ordered Mg$_{0.2}$Zn$_{0.8}$Te (I-4m2, no. 119) was studied in MACE-MPA-0 (machine-learned potential), where its lowest optical phonon at the zone centre (negative if imaginary) equals 36.71 cm⁻¹.